DFT results

| formula | space group | functional | result |
|---|---|---|---|
| Na6GaGe2 (sodium gallium germanide) | R-3m | r²SCAN+rVV10 | mean atomic volume 24.8 Å³ per atom |
| Li-In-Sn compound Li4In4Sn | I4/mmm | r²SCAN+rVV10 | net spin moment 0.00 μB per atom |
| NaInCl4 | C2/m | HSE06 hybrid DFT | computed energy band gap 4.54 eV |
| La2NiTiO6 (lanthanum nickel titanium oxide) | P21/c | r²SCAN+U, quasi-harmonic to first order | α_V/3 (300 K, r2SCAN+U) 7.7 10⁻⁶/K; r2SCAN+U mean CLTE, 300 K to 1000 K 8.99 10⁻⁶/K; r2SCAN+U Grüneisen parameter γ at 300 K 1.37; product of volumetric thermal expansion coefficient and isothermal bulk modulus at 300 K (r2SCAN+U) 3.76 MPa/K |